First-principles data

Crystal; Method; Remark; Result
InxAl1−xP (x = 0.5)/In0.125Al0.375Ga0.5As heterojunction, strained to GaAs (110); HSE06+SOC; -; electron barrier from the first layer into the second 0.090 eV
AlxGa1−xN (x = 0.1875)/InxAl1−xN (x = 0.25) heterojunction, strained to GaN (0001); HSE06+SOC; the electron barrier from the first layer into the second missed its lab check; electron barrier from the first layer into the second -0.177 eV
In0.1875Al0.8125P0.8125Sb0.1875/In0.5Al0.5P on GaP0.625Sb0.375(001); HSE06+SOC; the electron barrier from the first layer into the second and hole barrier from the first layer into the second missed their lab checks; electron barrier from the first layer into the second 0.186 eV
In0.125Al0.25Ga0.625N/In0.125Al0.375Ga0.5N on GaN(10−10); HSE06+SOC; the electron barrier from the first layer into the second missed its lab check; electron barrier from the first layer into the second 0.086 eV
GaP1−xSbx (x = 0.375)/Ge1−xSnx (x = 0.03125) heterojunction, strained to Ge (110); HSE06+SOC; this method failed a lab check: barrier for electrons; electron barrier from the first layer into the second -0.390 eV
ZnS0.1875Se0.3125Te0.5/Al0.375Ga0.625As0.375Sb0.625 heterojunction, strained to InAs0.3125P0.6875 (110); HSE06+SOC; this method failed a lab check: barrier for electrons; electron barrier from the first layer into the second 0.184 eV
Si0.4375Ge0.46875Sn0.09375/germanium heterojunction, strained to Ge (001); HSE06+SOC; the electron barrier from the first layer into the second missed its lab check; electron barrier from the first layer into the second 0.084 eV
GaAs1−xSbx (x = 0.4375)/Al0.4375Ga0.5625P0.5625Sb0.4375 heterojunction, strained to InP (001); HSE06+SOC; the electron barrier from the first layer into the second and hole barrier from the first layer into the second missed their lab checks; electron barrier from the first layer into the second 0.321 eV
Al0.4375Ga0.5625As0.4375P0.5625/In0.1875Al0.8125As0.4375P0.5625 on GaAs(001); HSE06+SOC; -; electron barrier from the first layer into the second -0.077 eV
GaAs1−xPx (x = 0.125)/AlP1−xSbx (x = 0.1875) heterojunction, strained to AlP0.8125Sb0.1875 (001); HSE06+SOC; the electron barrier from the first layer into the second and hole barrier from the first layer into the second missed their lab checks; electron barrier from the first layer into the second -0.294 eV
AlP1−xSbx (x = 0.5625)/gallium arsenide heterojunction, strained to GaAs (001); HSE06+SOC; the electron barrier from the first layer into the second and hole barrier from the first layer into the second missed their lab checks; "electron barrier from the first layer into the second 0.075 eV; hole barrier from the first layer into the second 0.153 eV"
In0.0625Ga0.9375P0.5625Sb0.4375/In0.5Al0.3125Ga0.1875P heterojunction, strained to GaAs (001); HSE06+SOC; the electron barrier from the first layer into the second and hole barrier from the first layer into the second missed their lab checks; electron barrier from the first layer into the second -0.017 eV
AlxGa1−xAs (x = 0.625)/In0.1875Al0.8125As0.4375P0.5625 heterojunction, strained to GaAs (001); HSE06+SOC; -; electron barrier from the first layer into the second -0.248 eV
InxAl1−xP (x = 0.5625)/aluminum arsenide heterojunction, strained to In0.5625Al0.4375P (001); HSE06+SOC; -; electron barrier from the first layer into the second -0.149 eV
InAs1−xSbx (x = 0.125)/InP1−xSbx (x = 0.3125) heterojunction, strained to InAs0.875Sb0.125 (001); HSE06+SOC; -; "electron barrier from the first layer into the second 0.418 eV; calculated second layer's gap 0.530 eV"
AlP1−xSbx (x = 0.25)/AlxGa1−xAs (x = 0.75) heterojunction, strained to GaAs (001); HSE06+SOC; the electron barrier from the first layer into the second and hole barrier from the first layer into the second missed their lab checks; electron barrier from the first layer into the second 0.339 eV